DFT results

r2SCAN predicts that the (-112) surface of ScNiPd<sub>4</sub>Pt<sub>8</sub> (P-1) has a work function of 5.16 eV.
r2SCAN gives the (001) surface of NiCu<sub>2</sub>Be<sub>2</sub> (I4/mmm) (spin polarization neglected) a work function of 4.86 eV.
r2SCAN predicts that the (100) surface of TaW<sub>2</sub>Mo (Pmma) has a work function of 4.69 eV.
r2SCAN gives the (110) surface of TaRe<sub>2</sub> (I4/mmm) a work function of 4.78 eV.
r2SCAN gives the (001) surface of NiRu (Pmmn) a work function of 4.45 eV.
r2SCAN gives the (0001) surface of Al<sub>2</sub>Ti<sub>4</sub>N<sub>3</sub> (P-3m1) a work function of 4.06 eV.
r2SCAN predicts that the (114) surface of GdMgSn (I4/mmm) has a work function of 3.73 eV.
r2SCAN predicts that the (001) surface of Cu<sub>11</sub>As (P4/mmm) has a work function of 4.50 eV.